Simulation summary

1. Ca2ScTaO6 in P4/mmm: LAK (remark: doubtful) hole mass (harmonic mean over directions) 0.803 m_e
2. Sr₂SI₂ in R3̄m: vdW-DF-cx hole mass (harmonic mean over directions) 0.618 m_e, shear modulus (Hill average) 11.57 GPa, Young's modulus (Hill average) 28.78 GPa, elastic constant C11 45.32 GPa, elastic constant C12 11.08 GPa
3. ZnBeSeTe in P3m1: LDA hole mass (harmonic mean over directions) 0.322 m_e
4. MgZn5S2Se4 in Cm: r²SCAN+D3(BJ)-ATM hole mass (harmonic mean over directions) 0.407 m_e
5. Zn₂MgSrHF₇ in Amm2: GLLB-SC (remark: doubtful) hole mass (harmonic mean over directions) 1.934 m_e
6. Pb₄Sr₂Te₅S in C2/m: optB88-vdW hole mass (harmonic mean over directions) 0.222 m_e
7. InPt₂Ti₂Sb in I4̄2d: r²SCAN hole mass (harmonic mean over directions) 0.755 m_e
8. In₂Au₂S₃Se in C2: r²SCAN (remark: doubtful) hole mass (harmonic mean over directions) 1.067 m_e
9. CdCsP in P6̄m2: r²SCAN hole mass (harmonic mean over directions) 0.213 m_e
10. SrB2O4 in Cccm: PBEsol hole mass (harmonic mean over directions) 2.171 m_e, shear modulus (Hill average) 56.34 GPa, Young's modulus (Hill average) 142.6 GPa, Poisson's ratio (Hill average) 0.266, longitudinal speed of sound in a polycrystal 6.759 km/s
11. Ge₃Si₅C₈ in P3m1: r²SCAN hole mass (harmonic mean over directions) 0.564 m_e
12. BiCuK₂ in Cmcm: PBEsol hole mass (harmonic mean over directions) 1.210 m_e, shear modulus (Hill average) 7.86 GPa, Young's modulus (Hill average) 20.50 GPa, Poisson's ratio (Hill average) 0.303, longitudinal speed of sound in a polycrystal 2.515 km/s
13. BaCdF4 in Cmcm: r²SCAN (remark: doubtful) hole mass (harmonic mean over directions) 2.444 m_e
14. SnZn₂S₄ in I4̄2m: PBEsol+U hole mass (harmonic mean over directions) 0.520 m_e
15. InScN₂ in P4/nmm: r²SCAN hole mass (harmonic mean over directions) 0.508 m_e
16. Mg3Zn3S5Se in P3m1: r²SCAN hole mass (harmonic mean over directions) 0.468 m_e
17. Ag₂CaSiS₃Se in P1: PBEsol (remark: doubtful: the gap is so narrow that the bands may be inverted) hole mass (harmonic mean over directions) 0.335 m_e
18. BiAlSr₂O₆ in I4/m: PBEsol (remark: doubtful) hole mass (harmonic mean over directions) 1.652 m_e
19. Nb₂Pb₂O₇ in C2/m: PBEsol hole mass (harmonic mean over directions) 0.872 m_e
20. AlSc₄YN₆ in P3̄m1: r²SCAN-L (remark: doubtful: the gap is so narrow that the bands may be inverted) hole mass (harmonic mean over directions) 0.424 m_e
21. YAgGe2S4 in P2/m: TM hole mass (harmonic mean over directions) 0.251 m_e
22. HgAuCsTe₂ in Cmme: PBEsol hole mass (harmonic mean over directions) 0.474 m_e, shear modulus (Hill average) 4.28 GPa, Young's modulus (Hill average) 11.81 GPa, Poisson's ratio (Hill average) 0.379, longitudinal speed of sound in a polycrystal 1.738 km/s
23. IrZrSb in F4̄3m: MN15-L hole mass (harmonic mean over directions) 0.377 m_e
24. Ba₂BN₂H in R3̄m: HLE17 hole mass (harmonic mean over directions) 2.104 m_e
25. InC3O6H3 in R3m: PBEsol (remark: doubtful) hole mass (harmonic mean over directions) 1.552 m_e
26. AuCs₅O₂Se in P4/mmm: LDA (remark: doubtful) hole mass (harmonic mean over directions) 1.593 m_e
27. Cs4KRb3Te4 in P-43m: PBEsol (remark: doubtful) hole mass (harmonic mean over directions) 1.929 m_e
28. InB₃N₄ in P4̄m2: GFN1-xTB (tight binding) (remark: doubtful) hole mass (harmonic mean over directions) 1.348 m_e
29. CsLi2As in R-3m: PBEsol hole mass (harmonic mean over directions) 0.351 m_e, shear modulus (Hill average) 13.63 GPa, Young's modulus (Hill average) 33.42 GPa, elastic constant C11 65.01 GPa, elastic constant C12 9.70 GPa
30. Sr3AsBi in Pmmn: r²SCAN hole mass (harmonic mean over directions) 0.811 m_e
31. NbCs₂O₃F in I4mm: r²SCAN hole mass (harmonic mean over directions) 1.689 m_e
32. VLi₂CsO₄ in I4̄2m: LMBJ (remark: doubtful) hole mass (harmonic mean over directions) 1.681 m_e